DFT results

Compound  Space group  Method  Volume [Å³ per atom]
SnGe₄Pb₇  P3m1  AM05+SOC  28